Simulation summary

We ran r2SCAN+rVV10 on C7H7N5O2S (P-1) and found that its average Bader volume per C atom is 10.5 Å³, its average Bader volume per H atom is 5.3 Å³, its average Bader volume per O atom is 17.2 Å³, its average Bader volume per N atom is 14.6 Å³ and its average Bader volume per S atom is 5.5 Å³.